Formula, System, Functional, Remark, Result
"InGaZnO₄ (amorphous, low density, 5.53 g/cm³)", "O atom (bonded to 1 In, 1 Ga and 1 Zn; to 1 In, 1 Ga and 2 Zn without the defect; 2.52 Å from the defect) at interstitial H (charge -1; as H on metal; nearest metals Zn at 1.7 Å, In at 1.9 Å, Zn at 3.0 Å, Ga at 3.3 Å and Ga at 3.5 Å)", r2SCAN, "such values missed their lab check; a learned potential made the glass; usually not the lowest form at this charge; the sign means little, as η is near 1", nuclear quadrupole coupling constant C_Q of ¹⁷O 4.20 MHz; asymmetry parameter of the nuclear quadrupole interaction 0.99
amorphous In2O3, "O atom (bonded to 4 In; 3.03 Å from the defect) at an O vacancy (charge +2; the missing O was bonded to 3 In; nearest metals In at 2.4 Å, In at 2.6 Å, In at 2.8 Å, In at 3.8 Å and In at 3.9 Å)", LAK on r2SCAN geometries, such values missed their lab check; a learned potential made the glass, nuclear quadrupole coupling constant C_Q of ¹⁷O -3.68 MHz
amorphous indium zinc oxide with an atomic In:Zn ratio of 1:2, "O atom (neighbours Zn at 1.92 Å (which has 3 O), Zn at 2.00 Å (5 O), In at 2.08 Å (4 O); 3.13 Å from the defect) at interstitial H (charge -1; as H on metal; nearest metals Zn at 1.6 Å, In at 2.3 Å, In at 2.5 Å, Zn at 2.8 Å and In at 3.1 Å)", r2SCAN, such values missed their lab check; a learned potential made the glass; the structure isn't a minimum in HSE06; usually not the lowest form at this charge; includes a lasting rearrangement of the glass, nuclear quadrupole coupling constant C_Q of ¹⁷O -2.75 MHz; asymmetry parameter of the nuclear quadrupole interaction 0.68
amorphous In-Ga-Zn-O (In:Ga:Zn = 1:1:4), "O atom (bonded to 1 In, 1 Ga and 2 Zn; 3.66 Å from the defect) at interstitial H (charge -1; as a hydroxyl; nearest metals Zn at 2.4 Å, Zn at 2.5 Å, Ga at 2.5 Å, Ga at 2.8 Å and In at 3.2 Å)", LAK on r2SCAN geometries, "such values missed their lab check; a learned potential made the glass; it may ionize in a larger cell; metals trap two of the electrons, and in HSE06 such forms are almost never as stable as charge +1; includes a lasting rearrangement of the glass; the sign means little, as η is near 1", nuclear quadrupole coupling constant C_Q of ¹⁷O -2.42 MHz
amorphous In-Ga-Zn-O (In:Ga:Zn = 3:1:1), "O atom (bonded to 2 In and 1 Ga; 3.73 Å from the defect) at an O vacancy holding two H (charge +2; as one H on metal and a hydroxyl; the missing O was bonded to 2 In and 2 Zn; nearest metals In at 2.0 Å, Zn at 2.2 Å, In at 2.4 Å, Zn at 2.7 Å and Zn at 3.1 Å)", LAK on r2SCAN geometries, such values missed their lab check; a learned potential made the glass, nuclear quadrupole coupling constant C_Q of ¹⁷O 5.50 MHz
amorphous indium gallium oxide with an atomic In:Ga ratio of 3:1, "O atom (bonded to 3 In at 2.13 to 2.20 Å), defect-free, melt-quenched sample 4", r2SCAN with semicore states, such values missed their lab check; a learned potential made the glass, nuclear quadrupole coupling constant C_Q of ¹⁷O -3.48 MHz
amorphous In-Ga-Zn-O (In:Ga:Zn = 1:3:2), "O atom (bonded to 1 In, 1 Ga and 1 Zn; 3.24 Å from the defect) at an O vacancy holding one H (charge +1; as H on metal; the missing O was bonded to 1 In and 2 Ga; nearest metals Ga at 1.8 Å, In at 2.1 Å, Ga at 2.8 Å, Ga at 3.2 Å and Ga at 3.2 Å)", HSE06 on r2SCAN geometries, such values missed their lab check; a learned potential made the glass, nuclear quadrupole coupling constant C_Q of ¹⁷O 6.11 MHz
amorphous In-Ga-Zn-O (In:Ga:Zn = 4:2:3), "O atom (bonded to 2 In, 1 Ga and 1 Zn; 2.85 Å from the defect) at an O vacancy holding one H (charge +1; as H on metal; the missing O was bonded to 1 In, 1 Ga and 2 Zn; nearest metals Ga at 1.7 Å, Zn at 2.1 Å, In at 2.5 Å, Zn at 2.8 Å and Zn at 3.5 Å)", HSE06 on r2SCAN geometries, "such values missed their lab check; a learned potential made the glass; the sign means little, as η is near 1", nuclear quadrupole coupling constant C_Q of ¹⁷O 3.03 MHz
amorphous In-Ga-Zn-O (In:Ga:Zn = 2:2:1), "O atom (bonded to 2 In and 1 Ga; 3.86 Å from the defect) at interstitial H (charge -1; as a hydroxyl; nearest metals In at 2.6 Å, In at 2.6 Å, In at 2.8 Å, Zn at 3.1 Å and In at 3.2 Å)", r2SCAN, "such values missed their lab check; a learned potential made the glass; metals trap two of the electrons, and in HSE06 such forms are almost never as stable as charge +1; includes a lasting rearrangement of the glass; the sign means little, as η is near 1", nuclear quadrupole coupling constant C_Q of ¹⁷O -3.60 MHz; asymmetry parameter of the nuclear quadrupole interaction 0.97
amorphous In-Ga-Zn-O (In:Ga:Zn = 2:3:1), "O atom (bonded to 4 In; 3.71 Å from the defect) at interstitial H (charge +1; as a hydroxyl; nearest metals In at 2.7 Å, In at 2.8 Å, In at 2.9 Å, In at 2.9 Å and In at 3.0 Å)", LAK on r2SCAN geometries, "such values missed their lab check; a learned potential made the glass; the sign means little, as η is near 1", nuclear quadrupole coupling constant C_Q of ¹⁷O -2.19 MHz
amorphous In-Ga-Zn-O (In:Ga:Zn = 5:1:6), "O atom (bonded to 2 In and 1 Zn; to 3 In and 1 Zn without the defect; 3.27 Å from the defect) at an O vacancy (charge +2; the missing O was bonded to 1 In, 1 Ga and 1 Zn; nearest metals Zn at 2.4 Å, Ga at 2.7 Å, In at 2.8 Å, Zn at 3.2 Å and Zn at 3.3 Å)", LAK on r2SCAN geometries, such values missed their lab check; a learned potential made the glass, nuclear quadrupole coupling constant C_Q of ¹⁷O 2.88 MHz
amorphous In-Ga-Zn-O (In:Ga:Zn = 3:1:2), "O atom (bonded to 4 In at 2.13 to 2.39 Å), defect-free, melt-quenched sample 1", r2SCAN, such values missed their lab check; a learned potential made the glass, nuclear quadrupole coupling constant C_Q of ¹⁷O -2.12 MHz; asymmetry parameter of the nuclear quadrupole interaction 0.38
amorphous In-Ga-Zn-O (In:Ga:Zn = 2:1:1), "O atom (bonded to 2 In and 1 Ga; 3.47 Å from the defect) at interstitial H (charge -1; as H on metal; nearest metals Zn at 1.6 Å, Zn at 1.7 Å, In at 2.6 Å, Ga at 2.9 Å and Zn at 3.2 Å)", r2SCAN, such values missed their lab check; a learned potential made the glass; usually not the lowest form at this charge; includes a lasting rearrangement of the glass, nuclear quadrupole coupling constant C_Q of ¹⁷O 5.64 MHz; asymmetry parameter of the nuclear quadrupole interaction 0.28
amorphous In-Ga-Zn-O (In:Ga:Zn = 1:2:1), "O atom (bonded to 3 Ga; 2.93 Å from the defect) at an O vacancy (charge 0; the missing O was bonded to 1 In and 2 Ga; nearest metals Ga at 1.4 Å, In at 1.7 Å, Ga at 2.9 Å, Zn at 3.3 Å and Ga at 3.4 Å)", r2SCAN, such values missed their lab check; a learned potential made the glass, nuclear quadrupole coupling constant C_Q of ¹⁷O 3.60 MHz; asymmetry parameter of the nuclear quadrupole interaction 0.58
amorphous indium gallium oxide with an atomic In:Ga ratio of 1:5, "O atom (bonded to 1 In and 2 Ga; 2.77 Å from the defect) at an O vacancy (charge +2; the missing O was bonded to 3 Ga; nearest metals Ga at 1.7 Å, Ga at 2.1 Å, Ga at 2.2 Å, Ga at 2.4 Å and Ga at 3.2 Å)", r2SCAN, such values missed their lab check; a learned potential made the glass, nuclear quadrupole coupling constant C_Q of ¹⁷O 4.12 MHz; asymmetry parameter of the nuclear quadrupole interaction 0.63
amorphous In-Ga-Zn-O (In:Ga:Zn = 2:1:2), "O atom (bonded to 2 In and 1 Ga; 3.63 Å from the defect) at interstitial H (charge +1; as a hydroxyl; nearest metals Zn at 2.5 Å, Zn at 2.6 Å, In at 2.8 Å, Zn at 2.9 Å and Zn at 3.0 Å)", r2SCAN, such values missed their lab check; a learned potential made the glass, nuclear quadrupole coupling constant C_Q of ¹⁷O 5.37 MHz; asymmetry parameter of the nuclear quadrupole interaction 0.78
amorphous In-Ga-Zn-O (In:Ga:Zn = 10:1:1), "O atom (bonded to 3 In at 2.03 to 2.16 Å), defect-free, melt-quenched sample 2", r2SCAN with semicore states, such values missed their lab check; a learned potential made the glass, nuclear quadrupole coupling constant C_Q of ¹⁷O 5.11 MHz
amorphous In-Zn oxide (In:Zn = 5:1), "O atom (bonded to 2 In and 2 Zn at 1.95 to 2.26 Å), defect-free, quenched sample 1", r2SCAN with semicore states, such values missed their lab check; a learned potential made the glass, nuclear quadrupole coupling constant C_Q of ¹⁷O 3.25 MHz
amorphous In-Zn oxide (In:Zn = 2:1), "O atom (bonded to 1 In and 2 Zn; 2.63 Å from the defect) at an O vacancy holding two H (charge 0; as two H on metals; the missing O was bonded to 2 In and 2 Zn; nearest metals In at 2.1 Å, Zn at 2.2 Å, Zn at 2.3 Å, In at 2.3 Å and Zn at 3.3 Å)", r2SCAN, such values missed their lab check; a learned potential made the glass, nuclear quadrupole coupling constant C_Q of ¹⁷O 3.95 MHz; asymmetry parameter of the nuclear quadrupole interaction 0.77
amorphous gallium zinc oxide with an atomic Ga:Zn ratio of 2:1, "O atom (bonded to 1 Ga and 2 Zn; to 1 Ga and 3 Zn without the defect; 3.19 Å from the defect) at an O vacancy (charge +2; the missing O was bonded to 1 Ga and 2 Zn; nearest metals Ga at 1.9 Å, Zn at 2.9 Å, Ga at 2.9 Å, Zn at 3.0 Å and Zn at 3.1 Å)", r2SCAN, such values missed their lab check; a learned potential made the glass, nuclear quadrupole coupling constant C_Q of ¹⁷O 4.65 MHz; asymmetry parameter of the nuclear quadrupole interaction 0.55
amorphous In-Ga-Zn-O (In:Ga:Zn = 5:1:3), "O atom (bonded to 2 In and 2 Zn at 1.94 to 2.22 Å), defect-free, melt-quenched sample 2", r2SCAN, such values missed their lab check; a learned potential made the glass, nuclear quadrupole coupling constant C_Q of ¹⁷O 3.02 MHz; asymmetry parameter of the nuclear quadrupole interaction 0.47
amorphous In-Zn oxide (In:Zn = 1:3), "O atom (bonded to 4 Zn; 3.59 Å from the defect) at an O vacancy holding one H (charge +1; as H on metal; the missing O was bonded to 1 In and 3 Zn; nearest metals Zn at 1.9 Å, Zn at 2.0 Å, In at 2.3 Å, Zn at 2.4 Å and Zn at 3.1 Å)", LAK on r2SCAN geometries, such values missed their lab check; a learned potential made the glass, nuclear quadrupole coupling constant C_Q of ¹⁷O -1.23 MHz
amorphous indium gallium oxide with an atomic In:Ga ratio of 2:1, "O atom (bonded to 3 Ga; to 1 In and 2 Ga without the defect; 3.14 Å from the defect) at interstitial H (charge -1; as a hydroxyl; nearest metals Ga at 2.4 Å, In at 2.7 Å, In at 2.8 Å, In at 2.8 Å and In at 3.2 Å)", r2SCAN, "such values missed their lab check; a learned potential made the glass; it may ionize in a larger cell; metals trap two of the electrons, and in HSE06 such forms are almost never as stable as charge +1", nuclear quadrupole coupling constant C_Q of ¹⁷O 5.32 MHz; asymmetry parameter of the nuclear quadrupole interaction 0.39
amorphous In-Ga-Zn-O (In:Ga:Zn = 2:1:3), "O atom (bonded to 1 Ga and 3 Zn; 2.91 Å from the defect) at an O vacancy holding one H (charge -1; as H on metal; the missing O was bonded to 1 In and 2 Zn; nearest metals Zn at 1.9 Å, Zn at 2.2 Å, In at 2.4 Å, In at 2.8 Å and Zn at 3.1 Å)", HSE06 on r2SCAN geometries, "such values missed their lab check; a learned potential made the glass; it may ionize in a larger cell; metals trap two of the electrons, and in HSE06 such forms are almost never as stable as charge +1", nuclear quadrupole coupling constant C_Q of ¹⁷O -3.44 MHz
amorphous In-Ga-Zn-O (In:Ga:Zn = 4:1:1), "O atom (bonded to 3 In and 1 Zn at 2.05 to 2.25 Å), defect-free, melt-quenched sample 1", HSE06 on r2SCAN geometries, such values missed their lab check; a learned potential made the glass, nuclear quadrupole coupling constant C_Q of ¹⁷O 1.14 MHz
Ga₂O₃ in the amorphous phase, "O atom (neighbours Ga at 1.84 Å (which has 5 O), Ga at 1.85 Å (3 O), Ga at 1.90 Å (5 O); 2.99 Å from the defect) at interstitial H (charge -1; as H on metal; nearest metals Ga at 1.5 Å, Ga at 2.7 Å, Ga at 2.9 Å, Ga at 3.1 Å and Ga at 3.4 Å)", HSE06 on r2SCAN geometries, such values missed their lab check; a learned potential made the glass; usually not the lowest form at this charge, nuclear quadrupole coupling constant C_Q of ¹⁷O 4.71 MHz; asymmetry parameter of the nuclear quadrupole interaction 0.44
amorphous In-Ga-Zn-O (In:Ga:Zn = 1:1:2), "O atom (bonded to 2 Ga and 1 Zn; 3.58 Å from the defect) at an O vacancy holding one H (charge +1; as H on metal; the missing O was bonded to 2 Ga and 1 Zn; nearest metals Ga at 1.8 Å, Ga at 2.1 Å, Ga at 3.2 Å, Zn at 3.4 Å and Zn at 3.4 Å)", HSE06 on r2SCAN geometries, such values missed their lab check; a learned potential made the glass; includes a lasting rearrangement of the glass, nuclear quadrupole coupling constant C_Q of ¹⁷O 6.97 MHz
amorphous indium zinc oxide with an atomic In:Zn ratio of 1:5, "O atom (bonded to 4 Zn; 2.95 Å from the defect) at interstitial H (charge +1; as a hydroxyl; nearest metals Zn at 2.3 Å, Zn at 2.4 Å, Zn at 2.4 Å, Zn at 2.5 Å and Zn at 2.9 Å)", r2SCAN, such values missed their lab check; a learned potential made the glass; includes a lasting rearrangement of the glass, nuclear quadrupole coupling constant C_Q of ¹⁷O 2.55 MHz; asymmetry parameter of the nuclear quadrupole interaction 0.79
amorphous indium gallium oxide with an atomic In:Ga ratio of 1:1, "O atom (bonded to 1 In and 2 Ga at 1.81 to 2.16 Å) (the higher in coupling of 2 such), defect-free, melt-quenched sample 4", r2SCAN with semicore states, such values missed their lab check; a learned potential made the glass, nuclear quadrupole coupling constant C_Q of ¹⁷O 5.38 MHz
amorphous indium gallium oxide with an atomic In:Ga ratio of 1:2, "O atom (bonded to 2 In and 1 Ga; to 2 In and 2 Ga without the defect; 3.16 Å from the defect) at an O vacancy (charge 0; the missing O was bonded to 4 Ga; nearest metals Ga at 1.8 Å, Ga at 2.1 Å, Ga at 2.3 Å, Ga at 2.3 Å and Ga at 3.2 Å)", r2SCAN, such values missed their lab check; a learned potential made the glass, nuclear quadrupole coupling constant C_Q of ¹⁷O -1.94 MHz; asymmetry parameter of the nuclear quadrupole interaction 0.52